crystal, symmetry, system, method, remark, mean electron effective mass [electron masses], experimental value
La5AlO9, "R3, rhombohedral", -, DFT-PBE, -, 3.48, -
ordered SnS0.25Se0.75, "Pm, monoclinic", under 2 GPa, DFT (LDA), -, 0.18, -
ordered LiGaSi0.5Ge1.5O6, "P1, triclinic", -, DFT-PBE, -, 0.37, -
barium titanium oxide, "C222_1, orthorhombic", +2.4% biaxial (001) strain at constant perpendicular cell length, DFT-PBEsol, -, 0.78, unstrained BaTiO3 (P4mm): electron mass 6.5 m_e
YLuO3, "R-3c, rhombohedral", -, DFT-PBE, -, 0.47, -
ordered In0.125Ga0.875Se0.875S0.125, "P3m1, trigonal", shear strain of +0.75% between the [1-100] and [0001] directions, PBE+D3(BJ), -, 0.12, -
ordered Zr0.5Ti0.5O2, "P4/nbm, tetragonal", -, rev-vdW-DF2, -, 3.11, -
Nb2SnO6, "P-3m1, trigonal", -, DFT-PBEsol, doubtful, 1.58, -
BaSnZr2O6, "Amm2, orthorhombic", -, BLYP, -, 0.79, -
TaNbO5, "P2_1/m, monoclinic", under 8 GPa, DFT-PBE, -, 0.54, -
ordered Hf0.5Ti0.5SiO4, "Pmmm, orthorhombic", "(010) biaxial strain, ε = -4.5%", DFT-PBEsol, -, 0.69, -
α-silver antimony disulfide, "C2/c, monoclinic", uniaxial strain ε = -0.75% along [001], DFT-PBE, -, 0.59, -